When HfHg3S2Cl6 [P21/c] is calculated with r2SCAN+rVV10, the bulk modulus is 26 GPa.